intermetallic LuIn2 in P6/mmm, No. 191 / DFT-r2SCAN / average volume per atom 24.2 Å³ per atom
B5N3PAs in Imm2, No. 44 / PET-MAD-S 1.6 (machine-learned potential) / Hill shear modulus 184.7 GPa / Young's modulus (Voigt–Reuss–Hill average) 442.6 GPa / Hill-averaged Poisson ratio 0.198 / estimated Vickers hardness (empirical correlation) 27.88 GPa / aggregate compressional wave velocity VP 11.00 km/s / shear sound speed (polycrystalline) 6.746 km/s
silver gold aluminum oxide AgAuAl2O4 in C2, No. 5 / MACE-MPA-0+D3(BJ) (machine-learned potential) (remark: without LO-TO splitting) / highest-frequency Γ mode without LO–TO splitting 821 cm-1
LiMgNiPb in F-43m / DFT-r2SCAN (remark: without LO-TO splitting) / highest-frequency Γ mode without LO–TO splitting 358 cm-1
copper cadmium germanium sulfide in P1, No. 1 / DFT-PBEsol / relative energy vs. I-42m ordering 17.46 meV/atom
iridium cobalt palladium silicide Ir2CoPdSi2 in P3m1, No. 156, (0001) in-plane biaxial strain of -3% / PET-OMat-S (machine-learned potential) / average volume per atom 13.2 Å³ per atom
intermetallic Co5Ni3Pd2 in Amm2, No. 38 / DFT-PBEsol / net magnetic moment μ 1.13 μ_B/atom
ruthenium iron phosphide RuFeP4 in P2/m, No. 10, (001) in-plane biaxial strain of -1% / WC (remark: doubtful: the gap is so narrow that the bands may be inverted) / electron effective mass m* 1.15 mₑ